zincblende Si0.5Ge0.5 [F-43m, No. 216], Os_Si, ordered alloy, q = 0 / r2SCAN meta-GGA (remark: such values missed their lab check; metastable, as the same atoms form a lower defect; one k-point can split like atoms by about 0.3 eV) / initial-state EB(defective) − EB(pristine) for Ge 2p, averaged over 4 atoms 2.4 Å from the defect center -0.30 eV